With PBEsol on r2SCAN geometries, we obtain for Si on Al's site (2.2 Å into the amorphous Al2O3 from the electrode's outer plane; nearest its centre are Si at 0.0 Å, O at 1.7 Å and O at 1.8 Å) in a stack of TiN(001)/amorphous Al₂O₃/TiN(001) with an excess of 5.2 O atoms nm⁻² (remark: atoms' shifts narrowly missed their lab check; one small model of the interface; the stack has a lower, rebuilt form) an initial-state Ti 2p binding-energy shift caused by the defect, mean over 2 atoms 3.1 Å from the defect's centre, the 3rd highest in value of 3 sorts there of -0.03 eV, a defect-induced ΔE_B(Ti 2p) (initial state, one atom 3.1 Å from the defect center, 2nd highest of 3 distinct values there) of 0.04 eV, a defect-induced initial-state Ti 2p binding-energy shift for one atom 3.1 Å from the defect center (highest value among 3 site types at that distance) of 0.10 eV, an initial-state ΔBE(O 1s) due to the defect (avg. of 2 atoms, 3.2 Å from defect center) of 0.11 eV and a defect-induced initial-state Al 2p core-level shift for one atom 3.3 Å from the defect center of 0.23 eV.